ordered SrZr$_{0.5}$Ti$_{0.5}$O$_{3}$ in Pmm2 | DFT (PBE) | formation energy: -3.2 eV atom⁻¹
ordered In$_{0.5}$Al$_{0.5}$Sb$_{0.5}$As$_{0.5}$ in Pmm2 | WC (remark: doubtful: it includes the strain energy of another functional's geometry) | formation energy: -0.2 eV atom⁻¹